tetragonal Sn4CuAg [P4/mmm] by DFT-HSE06 => mean atomic volume 24.0 A^3/atom
monoclinic SrBaGe4Sb4 [P2/m] by DFT (LDA) => mean atomic volume 27.4 A^3/atom